Computed values

Compound; Case; Method; Remark; Ga 2p chemical shift in binding energy, referenced to the average of all Ga sites in the defect-free film [eV]
amorphous InGaZnO4 (cooled at 270 K/ps); "Ga atom (neighbours O at 1.87, 1.90, 1.94 and 2.04 Å; H at 1.70 Å; nearest metal Ga at 3.04 Å; 1.7 Å from the defect) at an O vacancy holding two H (charge 0; as two H on metals; the missing O was bonded to 2 In and 2 Ga; nearest metals Ga at 1.8 Å, In at 2.1 Å, Ga at 2.4 Å, In at 2.5 Å and In at 3.6 Å)"; LAK ΔSCF on r2SCAN geometries; "not checked against measurements; a learned potential made the glass"; 0.27